* Ge1 Sc3 Se2 (Immm), [100] axis strained uniaxially by +3%: MACE-MPA-0 (machine-learned potential) lowest zone-centre optic mode frequency (negative when imaginary) 95.73 cm⁻¹